Calculated properties

compound; space group; case; method; remark; result
Ir(111) with a 1,5-cyclooctadiene adlayer; -; 1.03 nm² cell, cod: 1,5-cyclooctadiene; rev-vdW-DF2; -; "φ (coverage 1.0 nm⁻²) 4.42 eV; Δq_Bader per adsorbate (mean, negative for electron gain) at 1.0 nm⁻² -0.08 e; φ (coverage 1.9 nm⁻²) 4.46 eV; Δq_Bader per adsorbate (mean, negative for electron gain) at 1.9 nm⁻² -0.20 e; φ (coverage 2.9 nm⁻²) 4.65 eV; Δq_Bader per adsorbate (mean, negative for electron gain) at 2.9 nm⁻² -0.15 e"
adlayer of TiCp on Si-terminated TiSi(210) (axes b < c < a); -; A = 0.97 nm²; rev-vdW-DF2; the program warned about an electronic state; "φ (coverage 3.1 nm⁻²) 3.80 eV; Δq_Bader per adsorbate (mean, negative for electron gain) at 3.1 nm⁻² 0.50 e"
CoSi2; Fm-3m; free-standing 0.71 nm thick (100) film, 5 atomic layers, both faces Si-terminated, with 7.1 H atoms/nm² adsorbed in an ordered layer on the top face; PBEsol on rescaled r2SCAN geometries; this method missed its lab check on elements' work functions; WF (avg. of top and bottom faces) 4.73 eV
NH2 adsorbed on Ru(10-11); -; A = 0.93 nm²; rev-vdW-DF2; -; "φ (coverage 15.1 nm⁻²) 3.50 eV; Δq_Bader per adsorbate (mean, negative for electron gain) at 15.1 nm⁻² -0.33 e"
copper (Cu); Fm-3m; self-supporting film (orientation (110), thickness 1.14 nm), 9 monolayers; RPBE on rescaled r2SCAN geometries; this method missed its lab check on elements' work functions; WF 4.14 eV
molybdenum phosphide (MoP); P-6m2; self-supporting film (orientation (0001), thickness 0.8 nm), ordered array of 5.5 fluorine adatoms per nm² on the upper face of 5 atomic layers ending in molybdenum on both sides; PBEsol on rescaled r2SCAN geometries; this method missed its lab check on elements' work functions; WF (avg. of top and bottom faces) 4.41 eV
NH2 adsorbed on Mo(110); -; A = 1.12 nm²; rev-vdW-DF2; -; "φ (coverage 10.7 nm⁻²) 2.53 eV; Δq_Bader per adsorbate (mean, negative for electron gain) at 10.7 nm⁻² -0.55 e; φ (coverage 12.5 nm⁻²) 2.38 eV; Δq_Bader per adsorbate (mean, negative for electron gain) at 12.5 nm⁻² -0.54 e; φ (coverage 14.3 nm⁻²) 2.18 eV; Δq_Bader per adsorbate (mean, negative for electron gain) at 14.3 nm⁻² -0.53 e"
ruthenium aluminide (RuAl); Pm-3m; suspended 0.82 nm diameter [100]-oriented nanowire, Al6Ru6 per period, 12 atoms in total; r2SCAN; "this method missed its lab check on elements' work functions; magnetic here, unlike the bulk, perhaps spuriously"; WF 4.34 eV
nickel monosilicide (NiSi); Pnma; self-supporting film (orientation (010), thickness 0.67 nm), 4 atomic planes, ordered array of 3.5 O adatoms per nm² on the upper surface; PBEsol on rescaled r2SCAN geometries; this method missed its lab check on elements' work functions; WF (avg. of top and bottom faces) 4.88 eV
N(CH3)3 adsorbed on Rh(111); -; A = 1.01 nm²; rev-vdW-DF2; at best metastable in rev-vdW-DF2; "φ (coverage 4.0 nm⁻²) 2.79 eV; Δq_Bader per adsorbate (mean, negative for electron gain) at 4.0 nm⁻² 0.04 e"
an adlayer of Cp on Ni-terminated δ-Ni2Si(100) (axes b < a < c); -; 1.05 nm² cell; rev-vdW-DF2; "at best metastable in rev-vdW-DF2; a forced packing, past saturation"; "φ (coverage 4.8 nm⁻²) 4.52 eV; Δq_Bader per adsorbate (mean, negative for electron gain) at 4.8 nm⁻² -0.31 e"
WC; P-6m2; free-standing 0.46 nm diameter [10-10] nanowire, 8 atoms per repeat, as W4C4; r2SCAN; "this method missed its lab check on elements' work functions; partly reconstructed from the ideal cut; counted from a Fermi level inside its gap"; WF 5.06 eV